the reaction CH3NHCH2* → CH3NHCH* + H* on Ru(10-11); harmonic transition-state theory on RPBE//rev-vdW-DF2; 200 °C forward rate constant, log10(k/s⁻¹): 10.1; 300 °C forward rate constant, log10(k/s⁻¹): 10.6; 400 °C forward rate constant, log10(k/s⁻¹): 11.0; log10 of the reverse rate constant in s⁻¹ at 300 °C, per site at unit coverages: 7.0
fluorine substituting for oxygen in amorphous indium gallium zinc oxide (In:Ga:Zn = 1:1:2), EF = E_CBM, μ referenced to ½F2 and ½O2; HISS (remark: a learned potential made the glass; not checked against measurements); standard deviation of the defect formation energy across sites (q = +1): 0.28 eV
amorphous SiO2 surface with an OH density of 4.1 nm⁻², reaction [C2H3O2]* + AlMe2(OiPr) → Me* + [C2H3O2]AlMe(OiPr) (AlMe2(OiPr) = isopropoxodimethylaluminium) at a full inhibitor layer of acetic acid (bound by AcOH + OH* → C2H3O2* + H2O; 3.4 per nm²), less one molecule per cell,, surface cell area 1.45 nm²; r2SCAN+rVV10 (remark: an unconfirmed saddle; one patch of a glass that a learned potential made; the slab has a lower form); Bader charge on the reacting Si atom in the transition state: 3.28 e; Bader charge on the reacting O atom in the transition state: -1.42 e; Bader charge on the reacting Al atom in the transition state: 2.48 e; Bader charge on the reacting C atom in the transition state: -0.71 e
gas-phase dissociative ionization e⁻ + SiMe3(vinyl) → SiMe3 + C2H3⁺ + 2 e⁻; PBE0-D3(BJ)//ωB97X-D3(BJ) (remark: not checked against measurements); thermodynamic threshold (T = 0 K): 12.82 eV